Computed values

crystal, symmetry, theory, B0 [GPa]
Cd2Tl6Br3Cl7, Cm, r2SCAN+rVV10, 21